Calculated properties

compound & space group & theory & result \\
\hline
silver copper tin sulfide (AgCuSn₂S₄) & Fmm2, #42 & r²SCAN & worst-axis ρ_0λ 304 ×10⁻¹⁶ Ω m² \\
Zr₂Ti₂Co intermetallic & C2/m, #12 & r²SCAN & unscreened Drude plasma energy 2.66 eV; minimum unscreened ħω_p over polarizations 1.82 eV; lowest volume plasmon energy E_p 16.39 eV; negative of the ratio of the real to the imaginary part of the permittivity at 633 nm 0.09; absorptance averaged over the solar spectrum in the opaque limit 39 %; T_vis of a 10 nm film 19 % \\